Calculated properties

We ran r2SCAN meta-GGA on a Si dangling bond (backed by two Si and one O) with As in place of the Si near the interface of HfO2/SiO2 on Si(001) (0.6 Å below the upper SiO2/Si(001) interface (interface 1), in the Si) (remark: one site in one model; one charge is only metastable; the same calculation in HSE06 missed its lab check) and found that its transition level above valence band of Si (0/-1) is 1.07 eV, its transition level above valence band of Si (0/-2) is 0.98 eV and its transition level above valence band of Si (-1/-2) is 0.88 eV.
When a Si dangling bond (backed by three Si, a model of the Pb1 centre) with B in place of the Si near the interface of interface between SiO2 and Si(001) (Si side of interface 2, d = 0.7 Å) is calculated with r2SCAN meta-GGA (remark: one site in one model; the same calculation in HSE06 missed its lab check), the transition level above valence band of Si (0/-1) is 0.61 eV.